DFT results

Q: What does PBEsol give for TiHfBS (P-3m1) (remark: without LO-TO splitting)?
A: The ω<sub>max</sub>(Γ) is 607 cm-1.

Task: estimate the GW (G0W0 from PBE) result for Mg4SeTe3 (I-42m) (-0.8% biaxial strain in the (001) plane).
Answer: computed E<sub>g</sub> 3.54 eV

Q: What does r²SCAN give for GaHf<sub>2</sub>N (R-3m)?
A: The density of states within about 0.2 eV of the Fermi energy is 0.344 states/eV per atom, the avg. Fermi velocity v<sub>F</sub> is 5.585 10⁵ m/s, the unscreened plasma energy averaged over polarisation directions is 4.686 eV, the ab-plane unscreened plasma frequency is 4.829 eV, the free-carrier plasma energy in the c direction is 4.384 eV and the ρ × λ (directional average) is 15.32 10⁻¹⁶ Ω m².

Task: estimate the HSE06 result for NbInTlLiTe<sub>4</sub> (I222).
Answer: computed direct band gap 1.587 eV